Simulation summary

Task: estimate the r2SCAN meta-GGA result for the ($\mathrm{Ba_{Hf}}$ + $\mathrm{S_{O}}$) complex in baddeleyite-type HfO$_{2}$ (minimum-energy configuration at every charge state) (remark: not checked against measurements).
Answer: lowest principal value of the force dipole tensor at defect charge q = +2, Fermi level at the top of the valence band (positive when it dilates the crystal) 18.9 eV, middle eigenvalue of the elastic dipole tensor, charge state +2, E$_{F}$ at the valence band maximum (positive for lattice expansion) 28.9 eV and largest elastic dipole eigenvalue at charge +2, Fermi energy at the valence-band maximum (positive if the lattice expands) 38.5 eV

Q: What does PBE0-D3(BJ)/SMD//B3LYP-D4 give for the aqueous cleavage of the Si-O bond of Si(OH)-O at a corner of the cube Si8O12, whose other corners bear H (a cluster model of SiO2) by F⁻ (3 extra explicit H2O, [etchant] = 1 M, associative pathway) (remark: this method missed its lab check; the change with temperature is unreliable)?
A: The log10 of the Eyring rate constant per bond (s⁻¹) at 80 °C and 1 M etchant is 1.0.

Q: What does r2SCAN+rVV10 give for a shorted capacitor of wurtzite AlN (0001) between Pt(111) electrodes (8 cation planes thick, fcc Pt strained to fit the film, single domain, with 1/3 O added for each outermost cation at its top interface, polarized toward the top interface, at the interface that the polarization points away from) (remark: not checked against measurements; an electrode reconstructed; an interface reacted)?
A: The 2D density of N(film)···Pt(electrode) close contacts is 12.0 per nm², the shortest N(film)–Pt(electrode) distance is 2.17 Å, the average length of interfacial contacts between N atoms of the film and Pt atoms of the electrode is 2.17 Å, the 2D density of Al(film)···Pt(electrode) close contacts is 28.0 per nm², the shortest Al(film)–Pt(electrode) distance is 2.77 Å and the average length of interfacial contacts between Al atoms of the film and Pt atoms of the electrode is 2.99 Å.

Task: estimate the DD-PBE0 on HSE06 geometries result for the ($\mathrm{Ta_{Zr}}$ + $\mathrm{H_{i}}$) complex in monoclinic ZrO$_{2}$ [P2$_{1}$/c] (charge state -1, total spin 1/2, approximate point group C1).
Answer: total hydrogen spin population 0.01 electrons, total oxygen spin population 0.23 electrons, total tantalum spin population 0.66 electrons and total zirconium spin population 0.11 electrons